First-principles data

r2SCAN gives Y7Pd3 (P63mc) a bulk modulus of 58 GPa.